DFT results

With HSE06 (partly with r2SCAN force constants) + T-matrix and Boltzmann transport, we obtain for a Ge_P center in zinc-blende aluminium phosphide (F-43m, No. 216) (-1 charge state, excluding phonon scattering by free carriers) (remark: the same calculation in r2SCAN missed its lab check on dopants that give free carriers; the defect's scattering is probably a little low) a threshold defect concentration (lowering the lattice thermal conductivity at 300 K by 10%) of 8e+18 cm⁻³ and a threshold defect concentration (lowering the lattice thermal conductivity at 300 K by 50%) of 1.3e+20 cm⁻³.

With RPBE ΔSCF on r2SCAN+rVV10 geometries, we obtain for an N atom (in C6H18N3Ti; bonded to 2 C and Ti, and to Ru of the surface; one of 2 alike) of the adsorbed product of the step Ti(NMe2)4 → Ti(NMe2)3* + NMe2* on clean Ru(0001) surface (adsorbed at an areal density of 0.99/nm²) (remark: its lab check passed, but had no case like this; the product may have lower forms) a core-level N 1s binding energy (from the Fermi level, calibrated to one measured line) of 398.50 eV.

Calculations on the reaction Rh(acac)(CO)2(g) + 1/2 H2(g) → Rh(s) + CH3CCH(g) + CH2CO(g) + 2 CO(g) + H2O(g) (acac: acetylacetonate) with CCSD(T) with measured sublimation enthalpies yield a reaction enthalpy at 298 K of 3.28 eV.

Calculations on the gas-phase electron-impact dissociative ionization SbOF2 + e⁻ → O⁺ + SbF2 + 2e⁻ with r2SCAN-D4//ωB97X-D3(BJ) (remark: not checked against measurements) yield a thermochemical threshold energy at 0 K of 17.03 eV.